First-principles data

Within PET-OMat-S (machine-learned potential), NbAlPb2O6 (Fm-3m, #225) is found to have a Voigt–Reuss–Hill shear modulus of 84.70 GPa, a Young's modulus (Voigt–Reuss–Hill average) of 217.4 GPa, an elastic stiffness c11 of 257.7 GPa, an elastic stiffness c12 of 122.4 GPa, an elastic stiffness c44 of 98.41 GPa and a VRH Poisson's ratio of 0.284.

Ba4AsBr5 (Immm, #71) was studied in PBEsol, where its Voigt–Reuss–Hill shear modulus equals 11.27 GPa, its Young's modulus (Voigt–Reuss–Hill average) equals 29.00 GPa, its VRH Poisson's ratio equals 0.287, its aggregate compressional wave velocity VP equals 2.935 km s⁻¹ and its aggregate shear-wave velocity VS equals 1.604 km s⁻¹.

Within MACE-MPA-0 (machine-learned potential), BaAsO3 (Fm-3m) is found to have a Voigt–Reuss–Hill shear modulus of 63.10 GPa, a Young's modulus (Voigt–Reuss–Hill average) of 164.8 GPa, a VRH Poisson's ratio of 0.306, an aggregate compressional wave velocity VP of 5.991 km s⁻¹, an aggregate shear-wave velocity VS of 3.167 km s⁻¹ and a Debye temperature from elastic wave velocities of 440.1 K.

Within PET-MAD-S 1.6 (machine-learned potential), AlGa5N3As3 (Cm, #8) is found to have a Voigt–Reuss–Hill shear modulus of 57.48 GPa, a Young's modulus (Voigt–Reuss–Hill average) of 146.2 GPa, a VRH Poisson's ratio of 0.272, a Vickers hardness HV from an empirical formula of 8.679 GPa, an aggregate compressional wave velocity VP of 5.787 km s⁻¹ and an aggregate shear-wave velocity VS of 3.240 km s⁻¹.